Computed values

crystal & space group & method & remark & energy relative to the I-4m2 order [meV/atom] \\
\hline
Fe1 Na1 P2 Ru1 & C2, monoclinic & LAK & doubtful: it includes the strain energy of another functional's geometry & -13.47 \\
Cd1 Na1 Rb1 Te2 & P2/m, monoclinic & r2SCAN meta-GGA & doubtful: it includes the strain energy of another functional's geometry & -14.25 \\